Formula	Space group	Functional	Volume [Å³/atom]
La8TcNi	I-4m2, tetragonal	r²SCAN	34